crystal & space group & case & theory & remark & result \\
\hline
Sr$_{8}$Co$_{8}$O$_{23}$ (strontium cobalt oxide) & I4mm, No. 107 & V$_{\mathrm{Co}}^{0}$, 4b lattice site, (x, y, z) = (0, 0.5, 0.25), Co-rich chemical potential limit & r²SCAN+U & - & unrelaxed defect formation energy 5.93 eV; change in net magnetic moment -3.5 μB \\
CrB-type niobium monoboride & Cmcm, No. 63 & V$_{\mathrm{B}}^{0}$, B-rich limit & DFT (r2SCAN) & - & unrelaxed defect formation energy 3.22 eV; change in net magnetic moment 0.0 μB \\
CuAu-ordered In$_{0.5}$Ga$_{0.5}$Sb & - & V$_{\mathrm{Ga}}^{0}$, Ga-rich limit & r²SCAN+rVV10 & - & unrelaxed defect formation energy 2.63 eV \\
Pt$_{2}$Ge$_{3}$ (platinum germanide) & Pnma, No. 62 & V$_{\mathrm{Ge}}^{0}$, Wyckoff 4c, x = 0.07, y = 0.25, z = 0.56, germanium-rich & DFT (r2SCAN) & - & unrelaxed defect formation energy 1.98 eV; change in net magnetic moment 0.0 μB \\
Mo$_{3}$B$_{2}$ (molybdenum boride) & P4/mbm, No. 127 & V$_{\mathrm{Mo}}^{0}$, Wyckoff position 2a at (0, 0, 0), Mo-rich limit & DFT (r2SCAN) & - & unrelaxed defect formation energy 1.67 eV; change in net magnetic moment 0.0 μB \\
Sc3MnGa3Ge2 & P-62m & neutral Sc vacancy, Sc-rich & DFT (r2SCAN) & - & unrelaxed defect formation energy 2.60 eV; change in net magnetic moment 0.6 μB \\
12442-type KCa$_{2}$Fe$_{4}$As$_{4}$F$_{2}$ & - & V$_{\mathrm{F}}^{0}$, F-rich limit & DFT (r2SCAN) & Another defect let the crystal relax to a form that is 2 meV per atom lower, so the crystal may be unstable, though in a metal so small a gain may come from the sampling of k-points & unrelaxed defect formation energy 6.54 eV; change in net magnetic moment 0.0 μB \\
Ta$_{3}$Zn$_{2}$N (tantalum zinc nitride) & P4$_{1}$32, No. 213 & V$_{\mathrm{Zn}}^{0}$, Zn-rich limit & DFT (r2SCAN) & - & unrelaxed defect formation energy 3.08 eV; change in net magnetic moment 0.0 μB \\
TlScF$_{4}$ (thallium scandium fluoride) & C2/c, No. 15 & V$_{\mathrm{F}}^{0}$, 8f position, fractional coordinates 0.11, 0.38, 0.93, fluorine-rich environment & DFT (r2SCAN) & - & unrelaxed defect formation energy 6.06 eV; change in net magnetic moment 1 μB \\
CeMg2Si2-type BaPd$_{2}$As$_{2}$ & - & V$_{\mathrm{As}}^{0}$, As-rich limit & DFT (r2SCAN) & - & unrelaxed defect formation energy 1.88 eV; change in net magnetic moment 0.0 μB \\
LaSb2 & Cmce & neutral Sb vacancy, site 8e at 0.25 0.37 0.25, Sb-rich & r²SCAN+rVV10 & - & unrelaxed defect formation energy 1.44 eV \\
ZrIr$_{3}$B$_{4}$ (zirconium iridium boride) & P6$_{3}$/m, No. 176 & V$_{\mathrm{Ir}}^{0}$, Ir-rich limit & DFT (r2SCAN) & - & unrelaxed defect formation energy 3.62 eV; change in net magnetic moment 0.0 μB \\
SrMnSbF & P4/nmm, No. 129 & V$_{\mathrm{Mn}}^{0}$, Mn-rich limit & DFT (r2SCAN) & - & unrelaxed defect formation energy 2.06 eV \\
Zr$_{2}$V$_{2}$C$_{3}$ (zirconium vanadium carbide) & C2/m, No. 12 & Vac$_{\mathrm{C}}^{0}$, Wyckoff position 2a at (0, 0, 0), C-rich limit & DFT (r2SCAN) & - & unrelaxed defect formation energy 2.53 eV; change in net magnetic moment 0.0 μB \\
Lu$_{3}$ScO$_{6}$ (lutetium scandium oxide) & R-3, No. 148 & V$_{\mathrm{Lu}}^{0}$, Lu-rich limit & DFT (r2SCAN) & - & unrelaxed defect formation energy 15.41 eV; change in net magnetic moment 1 μB \\
CaRhIn intermetallic & Pnma, No. 62 & V$_{\mathrm{Rh}}^{0}$, Rh-rich limit & DFT (r2SCAN) & - & unrelaxed defect formation energy 1.03 eV; change in net magnetic moment 0.0 μB \\